Calculated properties

| formula | space group | system | method | remark | result | lab value |
|---|---|---|---|---|---|---|
| ZrNb3O8 | I-42m, no. 121 | - | MACE-MPA-0 (machine-learned potential) | - | softest optical mode frequency at q = 0 (negative if unstable) -94.86 cm-1 | - |
| Ge2SbPTe5 | P3m1 | - | LDA | - | ΔHf -0.03 eV per atom | - |
| ordered In0.5Ga0.5Te | I222, no. 23 | - | PET-MAD-S 1.6 (machine-learned potential) | without LO-TO splitting | highest optical phonon frequency at Γ 209 cm-1 | - |
| GaAuI4 | C2/m, no. 12 | under 3 GPa | PBE+D3(BJ) | - | volume per atom 29.9 Å^3/atom | - |
| zinc-blende cadmium monosulfide | F-43m, no. 216 | - | AM05 | - | computed smallest valence-to-conduction band gap at the same k-point 1.264 eV | band gap = 2.41 eV (cubic) |
| ZrS2 (zirconium disulphide) | - | two-dimensional crystal, uniaxially strained in-plane by +2.4%, normal to a shortest lattice vector | HSE06@PBE | - | ionization potential (IP) 6.92 eV | - |
| ReMn2Si | Fm-3m | - | PET-OMat-S (machine-learned potential) | without LO-TO splitting | highest optical phonon frequency at Γ 305 cm-1 | - |
| CeNO4 | I41/amd, no. 141 | - | PBE | doubtful | DOS within ~0.4 eV of EF 0.749 states/eV per atom; spin polarization near the Fermi level 95.50 % | - |